DFT results

Crystal & Symmetry & System & Theory & Remark & Result \\
\hline
Ni$_3$GeSi$_2$ & Pmm2 & [001], [100] shear strain component = +6.75% & LDA & - & electronic DOS in a window of about ±0.4 eV centered on the Fermi energy 0.307 states/eV per atom; strain energy 18.55 meV per atom; shear stress 7.533 GPa \\
Ga$_6$IrTeSe & P-62m & - & r²SCAN & doubtful & electronic DOS in a window of about ±0.4 eV centered on the Fermi energy 0.294 states/eV per atom \\
Cd$_5$CrNi$_2$O$_8$ & P4/mmm & - & r²SCAN & - & electronic DOS in a window of about ±0.4 eV centered on the Fermi energy 0.131 states/eV per atom; spin polarization P close to the Fermi level -29.39 %; largest single-site spin moment (m$_{max}$) 2.714 μ_B \\
CuIn2S4 & P63mc & - & r²SCAN+rVV10 & - & electronic DOS in a window of about ±0.4 eV centered on the Fermi energy 0.406 states/eV per atom; spin polarization P close to the Fermi level -24.55 %; largest single-site spin moment (m$_{max}$) 0.135 μ_B \\
Be5Fe & F-43m & spins ferromagnetic & PBEsol+SOC & - & electronic DOS in a window of about ±0.4 eV centered on the Fermi energy 0.554 states/eV per atom; largest single-site spin moment (m$_{max}$) 1.281 μ_B; maximum magnitude of the site-projected orbital moment 0.098 μ_B \\
LiZrPdTl & P-43m & - & WC & - & electronic DOS in a window of about ±0.4 eV centered on the Fermi energy 0.342 states/eV per atom \\
WV3O8 & Cmmm & - & PBEsol & - & electronic DOS in a window of about ±0.4 eV centered on the Fermi energy 0.498 states/eV per atom; spin polarization P close to the Fermi level 52.09 %; largest single-site spin moment (m$_{max}$) 1.363 μ_B \\
UNi$_2$B$_2$C & I4/mmm & uniaxial [110] strain of +2.25% & BEEF-vdW & - & electronic DOS in a window of about ±0.4 eV centered on the Fermi energy 0.964 states/eV per atom; largest single-site spin moment (m$_{max}$) 1.580 μ_B \\
Co5Cu2Al7 & P4/mmm & - & PBEsol & - & electronic DOS in a window of about ±0.4 eV centered on the Fermi energy 0.422 states/eV per atom \\
YFeSi & Pnma & - & r²SCAN & - & electronic DOS in a window of about ±0.4 eV centered on the Fermi energy 0.995 states/eV per atom \\
Ag12Al5Zn & P-62m & - & PBEsol & - & electronic DOS in a window of about ±0.4 eV centered on the Fermi energy 0.206 states/eV per atom \\
MoRuSi & Pnma & - & mBEEF & - & electronic DOS in a window of about ±0.4 eV centered on the Fermi energy 0.719 states/eV per atom \\
Hf$_2$NbTe$_6$ & P-31m & P-31m ordering, 67% unlike pairs & MS-PBEl & - & electronic DOS in a window of about ±0.4 eV centered on the Fermi energy 0.514 states/eV per atom \\
ordered PbSnMg$_{0.5}$Cd$_{0.5}$Te$_3$ & C2 & - & PBEsol & - & electronic DOS in a window of about ±0.4 eV centered on the Fermi energy 0.166 states/eV per atom \\
Hf$_6$TiMnPd$_4$ & I4mm & [110], [001] shear strain component = +4.5% & r²SCAN & not the ground state; doubtful & electronic DOS in a window of about ±0.4 eV centered on the Fermi energy 0.688 states/eV per atom; spin polarization P close to the Fermi level 5.02 %; largest single-site spin moment (m$_{max}$) 3.643 μ_B \\
Pd$_5$Si$_2$ & C2/c & under 4 GPa & r²SCAN-L & - & electronic DOS in a window of about ±0.4 eV centered on the Fermi energy 0.318 states/eV per atom \\